First-principles data

- InAl3As4 (space group P-43m), uniaxially strained by +2.25% along [001], zero transverse strain: PBE (remark: doubtful) average high-frequency dielectric constant 11.23, n_avg (long-wavelength limit, mean over directions) 3.352
- zircon-type ScPO4: PBE (remark: without LO-TO splitting) top zone-centre optical mode 1029 1/cm